hybrid DFT (HSE06) gives the (110) surface of Ta3NbMo2 (P4/mmm) (4.5 Å film) (remark: doubtful: it includes the strain energy of another functional's geometry) a surface energy γ of 2.8 J/m^2. DFT (PBEsol) gives a (010) slab of monoclinic GaAlBAs3 (Cm) (7.5 Å film) a surface energy γ of 0.7 J/m^2. PBEsol+D3(BJ) predicts that the (110) surface of SrB6 (Pm-3m) (11.8 Å film) (remark: doubtful: it includes the strain energy of another functional's geometry) has a surface energy γ of 3.4 J/m^2. DFT-LDA predicts that the (110) surface of Ti2WAl (P4/mmm) (6.8 Å film) (remark: doubtful: it includes the strain energy of another functional's geometry) has a surface energy γ of 2.5 J/m^2. PET-OMat-S (machine-learned potential) gives a (10-10) slab of trigonal Sc-Ag-In compound Sc3AgIn2 (P-3m1) (12.8 Å film) a surface energy γ of 1.1 J/m^2. hybrid DFT (HSE06) predicts that a (110) slab of tetragonal Mg-Hf-Pt-Bi compound MgHfPt2Bi2 (I-42d) (6.8 Å film) (remark: doubtful: it includes the strain energy of another functional's geometry) has a surface energy γ of 1.1 J/m^2. PET-MAD-S 1.6 (machine-learned potential) gives a (001) slab of tetragonal Sc-Ta compound Sc8Ta (I4/mmm) (4.5 Å film) a surface energy γ of 1.1 J/m^2. DFT-LDA gives a (001) slab of orthorhombic YAsTe (Pnma) (8.0 Å film) (remark: doubtful: it includes the strain energy of another functional's geometry) a surface energy γ of 1.1 J/m^2.